DFT results

Formula & Space group & System & Theory & Result \\
\hline
Bi$_2$Te$_2$Se & R-3m & freestanding sheet, number of layers: 2 & PBE+D4 & CBM depth below vacuum 4.46 eV \\
MnTiSb$_2$ (11-20) & P-3m1 & t$_{film}$ = 4.0 Å & DFT-PBE & surface energy per unit area 0.72 J/m^2 \\